antiparallel bilayer of CdI2-type ZnBr2 on GaSe midway between AbbA BaC and AbbA CbA stacking, anion positions in capital letters, lowest plane first, strained to remove the lattice mismatch by optB86b-vdW (remark: not checked against measurements; sensitive to the choice of valence shells) => energy relative to AbbA BaC stacking 11.96 meV per unit cell, interlayer spacing between the facing atomic planes 3.359 Å